Simulation summary

monoclinic HfO2, Cu_i-Sc_Hf complex, charge -2, atom: Cu with 4 O at 1.94 to 2.43 Å, 1 Sc at 2.55 Å and 4 Hf at 2.55 to 2.84 Å, part of the defect / r2SCAN meta-GGA / Bader charge of Cu (ground state) -0.02 e
amorphous SiO2 with 4.1 OH per nm², band of the bend of OH bonded to Si (mixed with the Si-O stretch of OH bonded to Si; the 2nd highest in wavenumber of 3 such; 2 modes per cell), 1.5 nm² cell / HSE06-D3(BJ) (remark: not checked against measurements; one small patch, and a learned potential made the glass) / infrared intensity (per cell, field normal to the surface) 260 km/mol